harmonic transition-state theory on optB88-vdW//rev-vdW-DF2 run on scission of chemisorbed Co(NO) into adsorbed Co and adsorbed NO on Si-terminated CoSi₂(111) (remark: the same calculation in rev-vdW-DF2 missed its lab check on barriers; an earlier saddle may be higher) finished: log10 of the rate constant of the forward reaction in s⁻¹ at 200 °C = -3.5, log10 of the rate constant of the forward reaction in s⁻¹ at 300 °C = -0.8, log10 of the rate constant of the forward reaction in s⁻¹ at 400 °C = 1.1, log10 of the reverse rate coefficient in s⁻¹ per surface site at 300 °C, for unit coverages of the reacting species = 8.9
harmonic transition-state theory on optB88-vdW//rev-vdW-DF2 run on bond scission of adsorbed CCHCHCHCO that gives CCHCHCHC* and O* on rhodium (111) (remark: the same calculation in rev-vdW-DF2 missed its lab check on barriers) finished: log10 of the rate constant of the forward reaction in s⁻¹ at 200 °C = -0.9, log10 of the rate constant of the forward reaction in s⁻¹ at 300 °C = 1.6, log10 of the rate constant of the forward reaction in s⁻¹ at 400 °C = 3.4, log10 of the reverse rate coefficient in s⁻¹ per surface site at 300 °C, for unit coverages of the reacting species = -1.7